First-principles data

[PBEsol + transition-state theory with r²SCAN vibrations] Al vacancy on Li-terminated L12 Al3Li(100), top atoms shifted to the lowest form found in the cut's own cell (remark: the same calculation in r2SCAN missed its lab check on pure metals' adatoms; this form of the face wouldn't be stable in equilibrium): decimal logarithm of the defect diffusivity in cm²/s at 300 °C = -6.7
[HSE06 on r²SCAN+rVV10 geometries] Pca2_1 Hf0.5Zr0.5O2 (101) slab in vacuum (8 cation layers), polar axis c, Hf and Zr in alternate planes, with 1 H2O taken up on each face and 1 × (H⁺ taken off on the positive face and H⁺ added on the negative face) per 37 Å² cell (remark: this method missed its lab check; sensitive to the arrangement of H; the k-mesh can miss a band edge): bulk-based ionization potential (IP) of the positive polar face = 7.00 eV, ionization energy from the bulk VBM at the negative polar surface = 7.26 eV
[HISS] amorphous InGaZnO4 with one O atom replaced by N, at an O site originally bonded to Ga at 1.89 Å, Zn at 2.02 Å, In at 2.18 Å, Fermi level at the conduction band minimum, against ½N2 and ½O2 (remark: a learned potential made the glass; not checked against measurements, and a related check on crystals missed; a single hole may be bound too weakly; one site in one model): E^f (q = 0) = 4.53 eV
[detailed balance with unit sticking on rev-vdW-DF2] CHCCHCHCCH adsorbed on W(110) (remark: this method missed its lab check on binding energies): log10 of the desorption rate constant in s⁻¹ at 200 °C = -70.7, log10 of the desorption rate constant in s⁻¹ at 300 °C = -54.8, log10 of the desorption rate constant in s⁻¹ at 400 °C = -43.6
[r²SCAN+rVV10] polar Pca2₁ phase of ZrO2 with 6.25 cat.% Ga and compensating vacancies on 1.56% of O sites, (111) film at +1% biaxial strain, one quasi-random Zr30Ga2O63 cell: effective number of nearest neighbors of Ga = 4.9, average length of bonds to Ga = 1.965 angstrom, effective number of nearest neighbors of Zr = 6.5, average length of bonds to Zr = 2.142 angstrom, effective number of nearest neighbors of O = 3.3, average length of bonds to O = 2.131 angstrom
[HSE06] GaN (gallium mononitride), germanium dopant on a nitrogen site, net spin 3 μB at charge +2 and 2 μB at charge +1, in a metastable form at charge +1 (remark: such values missed their lab check): energy released on relaxing charge state +2 from the equilibrium geometry of charge state +1 to its own = 0.52 eV, Huang–Rhys factor for lattice relaxation after the charge-state change +1 → +2, evaluated in charge state +2 = 14, effective phonon energy ħΩ in charge state +2, along the +2/+1 configuration coordinate = 31 meV, energy released on relaxing charge state +1 from the equilibrium geometry of charge state +2 to its own = 0.57 eV, Huang–Rhys factor for lattice relaxation after the charge-state change +2 → +1, evaluated in charge state +1 = 14, effective phonon energy ħΩ in charge state +1, along the +2/+1 configuration coordinate = 34 meV
[harmonic transition-state theory on rev-vdW-DF2] elementary step WO(OH)Cl2(ads) + H(ads) → WOCl2(ads) + H2O(ads) on tetragonal WSi2(112) with Si termination (remark: this method missed its lab check on barriers; the saddle is only one stage's, and another may be higher; DFT didn't follow the whole path): lg(k_rev/s⁻¹) at 300 °C, site-normalised, unit coverages = 2.6
[RPBE//rev-vdW-DF2] MoBr3(ads) → MoBr2(ads) + Br(ads) on the Mo(111) surface (remark: the saddle is mainly another motion than the bond's breaking): intrinsic activation energy of the surface step, from the adsorbed reactant = 0.04 eV
[ωB97M-V//ωB97X-D3(BJ)] gas-phase dissociation CH2=C=O⁻ → CHCO⁻ + H, parent molecule: ketene (remark: not checked against measurements; the ion is at best metastable): 0 K dissociation energy = 1.95 eV
[transition-state theory on ωB97M-V//r²SCAN+rVV10] Si(100)-(2×1), with one H on each dimer atom, reaction Si-H* + ZrCl4 → Si-ZrCl3* + HCl (ligand exchange on a hydrogen-ended surface), 1.18 nm² cell (remark: not checked against measurements; the products lie above the transition state): log10(k/s⁻¹) from the adsorbed state at 300 °C = -2.2, log10(k/s⁻¹) from the adsorbed state at 400 °C = 0.1
[HSE06 on r²SCAN geometries] amorphous In-Ga-Zn oxide (In:Ga:Zn = 2:2:1), O atom (bonded to 2 In and 1 Ga; 3.84 Å from the defect) at interstitial H (charge -1; as a hydroxyl; nearest metals Ga at 2.7 Å, Zn at 2.7 Å, In at 2.9 Å, In at 2.9 Å and In at 3.1 Å) (remark: such values missed their lab check; a learned potential made the glass; metals trap two of the electrons, and in HSE06 such forms are almost never as stable as charge +1): oxygen-17 quadrupolar coupling C_Q = 5.32 MHz
[rev-vdW-DF2//r²SCAN+rVV10] amorphous HfO2 with 6.7 OH/nm², reaction O-H* + HfCp2Me2 → O-Hf(C5H5)Me2* + CpH (HfCp2Me2 = bis(cyclopentadienyl)dimethylhafnium) at a full inhibitor layer of bis(dimethylamino)dimethylsilane (bound by SiMe2(NMe2)2 + H* → SiC4H12N* + C2H7N; 1.7 per nm²), less one molecule per cell,, 1.19 nm² cell (remark: not checked against measurements; one patch of a glass that a learned potential made): ΔE_rxn (separated reactants → separated products) = -0.30 eV
[HSE06 on r²SCAN+rVV10 geometries] lanthanum-doped tetragonal Hf0.5Zr0.5O2 (space group P42/nmc) with La on 6.25% of its cation sites and compensating vacancies on 1.56% of its O sites, clamped to the polar phase's (111) plane at +3% biaxial strain, in its own lowest orientation, one quasi-random Hf15Zr15La2O63 cell (remark: not checked against measurements; the tetragonal cell is distorted, and is tetragonal only on average): calculated VBM–CBM gap (counting any defect levels) = 5.47 eV
[DD-PBE0 on HSE06 geometries] 3C-carborundum [No. 216], nitrogen–vacancy defect pair (N_C–V_Si), 3C polytype, charge 0, spin 3/2, about C3v symmetry, nucleus: C with 4 Si at 1.88 to 1.90 Å, 2.91 Å from the atom with the most spin, mean of 6 alike (remark: a state with opposed spins is lower; not HSE06's ground state): A_iso(¹³C) = 5.81 MHz, anisotropic ¹³C HFC A_aniso (A∥ = A_iso + 2A_aniso) = 1.56 MHz, net spin within the atom's Voronoi cell = 0.042 electrons
[LDA on r²SCAN geometries] Hf (hafnium metal) [No. 194], shear displacement of 1/3[2-1-10] across the (0001) slip plane (remark: not checked against measurements; the true top may lie between two points): unstable stacking energy, atoms relaxed laterally as well as along the fault normal = 428 mJ/m²
[r²SCAN+rVV10] wurtzite AlN with 4.17% Zn and 4.17% Ti on the cation sublattice, stress-free, one quasi-random Al44Zn2Ti2N48 cell, uniform polarization reversal through the layered hexagonal structure (remark: not checked against measurements): switching barrier Eb = 205.3 meV per formula unit, reaction energy of polarization switching, E_final − E_initial, without dopant rearrangement = 2.0 meV per formula unit, Psp (half the switching charge along c) = 133.3 μC/cm2